Task: estimate the r2SCAN result for Cl substituting for Al at the (211) twin boundary in θ-CuAl2 (most stable site, one solute atom per 0.74 nm²).
Answer: shortest Cl-Al distance from the solute 2.33 angstrom, shortest Cl-Cu distance from the solute 3.12 angstrom, Bader charge of solute Cl -1.06 e and Cl solute Voronoi volume 18.6 Å^3